crystal & symmetry & case & theory & result & observed \\
\hline
AgCuMgSiSe4 & I-4 & - & SCAN0 & calculated min. direct gap 2.711 eV; median optical transition energy E$_{med}$ 7.268 eV & - \\
C$_{2}$H$_{6}$N$_{4}$Se$_{2}$ & #14 & 1.5 GPa & BEEF-vdW & calculated min. direct gap 1.233 eV & - \\
MgZnTe$_{2}$O$_{8}$ & #3 & same cell size and shape as MgZnW$_{2}$O$_{8}$ & rSCAN & calculated min. direct gap 2.144 eV & - \\
C16H11N3 & P-1 & at 2 GPa & rVV10 & calculated min. direct gap 1.571 eV & - \\
Rb$_{2}$InBiBr$_{6}$ & #225 & - & LAK & calculated min. direct gap 1.143 eV & - \\
YLuN$_{2}$ & #164 & - & SCAN0 & calculated min. direct gap 2.558 eV & - \\
CaLaAgSSe2 & Cmcm & - & HSE06 hybrid DFT & calculated min. direct gap 2.487 eV & - \\
TiWO$_{5}$ & #8 & - & HSE06 hybrid DFT & calculated min. direct gap 2.929 eV & - \\
Mg$_{3}$HgZnS$_{5}$ & #160 & - & GW (G0W0@r2SCAN) & calculated min. direct gap 2.449 eV & - \\
SrPtP$_{6}$ & #12 & - & TASK & calculated min. direct gap 1.294 eV & - \\
KRb5Ag2Br4 & C2/m & -2.25% uniaxial strain along [100] & r2SCAN meta-GGA & calculated min. direct gap 2.212 eV & - \\
rock-salt thallous chloride & - & - & HSE06 hybrid DFT & calculated min. direct gap 3.326 eV & TlCl (Pm-3m): smallest direct gap = 3.42 eV \\
C$_{16}$H$_{48}$Ge$_{4}$Tl$_{2}$P$_{2}$ & #2 & - & r2SCAN+rVV10 & calculated min. direct gap 3.552 eV & - \\
Mg$_{2}$Zn$_{5}$O$_{7}$ & #44 & 48% unlike-species pairs, Imm2 ordering & r2SCAN meta-GGA & calculated min. direct gap 1.772 eV & - \\
TlInCdGeTe$_{4}$ & #23 & - & HSE06 hybrid DFT & calculated min. direct gap 0.547 eV & - \\
BaLuAgS$_{3}$ & #63 & (001) in-plane biaxial strain of +1% & r2SCAN meta-GGA & calculated min. direct gap 2.201 eV & - \\